Compound & Symmetry & Case & Theory & Result \\
\hline
monoclinic CuNaS2 & C2/m, #12 & (10-1) surface & DFT-r2SCAN & work function 5.51 eV \\
HgGa2O4 & Pnma & (110) surface & DFT-r2SCAN & surface energy 0.99 J/m² \\
tetragonal ZrHfSi2O8 & I-4m2, #119 & - & DFT-r2SCAN & bulk modulus 232 GPa \\
tetragonal TiBa2O4 & I4/mmm, #139 & - & DFT-HSE06 & calculated least direct gap 3.48 eV \\
trigonal Hf2Rb4B7N7F12 & P3, #143 & - & DFT-r2SCAN & calculated band gap 4.91 eV \\
orthorhombic Gd3NTe3 & Pnma, #62 & - & r2SCAN+rVV10 & shear modulus 26 GPa; Young's modulus 68 GPa \\
tetragonal Mn2LaGe2 & I4/mmm, #139 & - & DFT-r2SCAN & formation energy -0.65 eV per atom \\
monoclinic VK2SeO5F & P2_1/c, #14 & - & DFT-r2SCAN & formation energy -2.07 eV per atom \\
monoclinic Cu7Ge2 & C2/m, #12 & (11-3) surface & the study of adsorption in HSE06 (starting from r2SCAN's structures) & adsorption energy of H by HSE06 -0.35 eV; adsorption energy of S by HSE06 -0.84 eV; adsorption energy of H less that of S by HSE06 0.49 eV \\
tetragonal Cu2CaO4 & I4_1/a, #88 & - & r2SCAN+U+rVV10 & density 5.08 g/cm³ \\
RhAgHgGe & F-43m & - & r2SCAN+rVV10 & volume 16.7 Å³ per atom \\
monoclinic RhFe3Ni2O8 & C2/m, #12 & - & r2SCAN+U & formation energy -1.47 eV per atom \\
CsZr8Se9 & P-6m2 & - & DFT-r2SCAN & formation energy -1.52 eV per atom \\
HfMo7 & C2/m & (20-1) surface & DFT-r2SCAN & surface energy 3.00 J/m² \\
monoclinic Nb2SiTe4 & P2_1/c, #14 & - & DFT-r2SCAN & formation energy -0.56 eV per atom \\
TlNb3O8 & P21/m & - & r2SCAN+rVV10 & volume 15.8 Å³ per atom \\